DFT results

Task: estimate the r2SCAN+rVV10 result for Ba8Au2O (space group C2/m, #12).
Answer: net spin moment 0.16 μB/atom

Task: estimate the DFT-r2SCAN result for CaMg7Ni5 (space group Imm2, #44).
Answer: reflectivity (450 nm) 60 %, reflectivity (550 nm) 52 %, reflectivity (633 nm) 61 % and reflectivity (650 nm) 62 %